Within r2SCAN, with faces that a learned potential relaxed and DFT didn't, Ca2MnAsN in P4/mmm is found to have a formation energy of a 5 nm nanoparticle from MLIP-relaxed slabs (no DFT relaxation) of -0.925 eV per atom.
Within r2SCAN+rVV10, with faces that a learned potential relaxed and DFT didn't, La5AgS8 in I-4, No. 82 is found to have a formation energy of a 5 nm nanoparticle from MLIP-relaxed slabs (no DFT relaxation) of -2.102 eV per atom.